DFT results

We ran r²SCAN+rVV10 on tetragonal BaMgAgSb₂ (space group #119) and found that its volume-normalized absorption cross section of a small nanosphere in water (400–700 nm) is 10 μm²/μm³ and its volume-normalized absorption cross section of a small nanosphere in water (700–1350 nm) is 6.5 μm²/μm³.
When Y3Mg2RhPt2Zn (space group Amm2) is calculated with r2SCAN, the volume-normalized absorption cross section of a small nanosphere in water (400–700 nm) is 21 μm²/μm³ and the volume-normalized absorption cross section of a small nanosphere in water (700–1350 nm) is 5.5 μm²/μm³.
We ran r2SCAN on cubic GdYbCd₂ (space group #225) and found that its volume-normalized absorption cross section of a small nanosphere in water (400–700 nm) is 22 μm²/μm³ and its volume-normalized absorption cross section of a small nanosphere in water (700–1350 nm) is 7.7 μm²/μm³.
We ran r2SCAN on tetragonal Mg₂RhZn₆ (space group #136) and found that its volume-normalized absorption cross section of a small nanosphere in water (400–700 nm) is 14 μm²/μm³ and its volume-normalized absorption cross section of a small nanosphere in water (700–1350 nm) is 3.4 μm²/μm³.
We ran r2SCAN on orthorhombic La₃Ag₄Si₄ (space group #71) and found that its volume-normalized absorption cross section of a small nanosphere in water (400–700 nm) is 16 μm²/μm³ and its volume-normalized absorption cross section of a small nanosphere in water (700–1350 nm) is 7.2 μm²/μm³.
When monoclinic HfPdAg (space group #12) is calculated with r2SCAN, the volume-normalized absorption cross section of a small nanosphere in water (400–700 nm) is 11 μm²/μm³ and the volume-normalized absorption cross section of a small nanosphere in water (700–1350 nm) is 7.3 μm²/μm³.
When orthorhombic Cr₃AlB₄ (space group #47) is calculated with r2SCAN, the volume-normalized absorption cross section of a small nanosphere in water (400–700 nm) is 13 μm²/μm³ and the volume-normalized absorption cross section of a small nanosphere in water (700–1350 nm) is 4.6 μm²/μm³.
We ran r2SCAN on tetragonal Sr₂MgAg₃Ge₄ (space group #115) and found that its volume-normalized absorption cross section of a small nanosphere in water (400–700 nm) is 25 μm²/μm³ and its volume-normalized absorption cross section of a small nanosphere in water (700–1350 nm) is 6.9 μm²/μm³.
When orthorhombic RbPbBi (space group #44) is calculated with r²SCAN+rVV10, the volume-normalized absorption cross section of a small nanosphere in water (400–700 nm) is 34 μm²/μm³ and the volume-normalized absorption cross section of a small nanosphere in water (700–1350 nm) is 3.3 μm²/μm³.
We ran r2SCAN on monoclinic Mo₂Cr₃C₂ (space group #12) and found that its volume-normalized absorption cross section of a small nanosphere in water (400–700 nm) is 9.3 μm²/μm³ and its volume-normalized absorption cross section of a small nanosphere in water (700–1350 nm) is 3.4 μm²/μm³.
We ran r2SCAN on tetragonal Mn₂Ni₉Ga (space group #123) and found that its volume-normalized absorption cross section of a small nanosphere in water (400–700 nm) is 13 μm²/μm³ and its volume-normalized absorption cross section of a small nanosphere in water (700–1350 nm) is 4.7 μm²/μm³.
We ran r2SCAN on tetragonal Rh₂MnIn (space group #123) and found that its volume-normalized absorption cross section of a small nanosphere in water (400–700 nm) is 17 μm²/μm³ and its volume-normalized absorption cross section of a small nanosphere in water (700–1350 nm) is 5.6 μm²/μm³.
We ran r²SCAN+rVV10 on CuIn3As2Se2 (space group P-4m2) and found that its volume-normalized absorption cross section of a small nanosphere in water (400–700 nm) is 7.6 μm²/μm³ and its volume-normalized absorption cross section of a small nanosphere in water (700–1350 nm) is 2.5 μm²/μm³.
We ran r2SCAN on orthorhombic HfTaCo (space group #46) and found that its volume-normalized absorption cross section of a small nanosphere in water (400–700 nm) is 13 μm²/μm³ and its volume-normalized absorption cross section of a small nanosphere in water (700–1350 nm) is 3.9 μm²/μm³.
We ran r2SCAN on tetragonal Ca₂Ir₃PdGa₄ (space group #115) and found that its volume-normalized absorption cross section of a small nanosphere in water (400–700 nm) is 18 μm²/μm³ and its volume-normalized absorption cross section of a small nanosphere in water (700–1350 nm) is 4.9 μm²/μm³.
We ran r2SCAN on tetragonal Hf₂ZrAgN (space group #123) and found that its volume-normalized absorption cross section of a small nanosphere in water (400–700 nm) is 13 μm²/μm³ and its volume-normalized absorption cross section of a small nanosphere in water (700–1350 nm) is 5.2 μm²/μm³.
When Zr2TaMn (space group P4mm) is calculated with r2SCAN, the volume-normalized absorption cross section of a small nanosphere in water (400–700 nm) is 11 μm²/μm³ and the volume-normalized absorption cross section of a small nanosphere in water (700–1350 nm) is 4.1 μm²/μm³.
When orthorhombic Y₃Ir₂Ge₃ (space group #63) is calculated with r2SCAN, the volume-normalized absorption cross section of a small nanosphere in water (400–700 nm) is 14 μm²/μm³ and the volume-normalized absorption cross section of a small nanosphere in water (700–1350 nm) is 6.6 μm²/μm³.
When orthorhombic Y₅ScRh₆ (space group #65) is calculated with r2SCAN, the volume-normalized absorption cross section of a small nanosphere in water (400–700 nm) is 23 μm²/μm³ and the volume-normalized absorption cross section of a small nanosphere in water (700–1350 nm) is 6.1 μm²/μm³.
When monoclinic Pt₂Zn (space group #12) is calculated with r2SCAN, the volume-normalized absorption cross section of a small nanosphere in water (400–700 nm) is 13 μm²/μm³ and the volume-normalized absorption cross section of a small nanosphere in water (700–1350 nm) is 4.6 μm²/μm³.
When Sr2CaSiO (space group P4/mmm) is calculated with r2SCAN, the volume-normalized absorption cross section of a small nanosphere in water (400–700 nm) is 12 μm²/μm³ and the volume-normalized absorption cross section of a small nanosphere in water (700–1350 nm) is 4.4 μm²/μm³.
We ran r2SCAN on cubic V₆PtIn (space group #200) and found that its volume-normalized absorption cross section of a small nanosphere in water (400–700 nm) is 11 μm²/μm³ and its volume-normalized absorption cross section of a small nanosphere in water (700–1350 nm) is 3.2 μm²/μm³.
We ran r2SCAN on hexagonal Zr₃NiAl₃Ge₂ (space group #189) and found that its volume-normalized absorption cross section of a small nanosphere in water (400–700 nm) is 11 μm²/μm³ and its volume-normalized absorption cross section of a small nanosphere in water (700–1350 nm) is 3.8 μm²/μm³.
We ran r2SCAN on orthorhombic Ba₃Mg₄Sn₄ (space group #71) and found that its volume-normalized absorption cross section of a small nanosphere in water (400–700 nm) is 10 μm²/μm³ and its volume-normalized absorption cross section of a small nanosphere in water (700–1350 nm) is 2.2 μm²/μm³.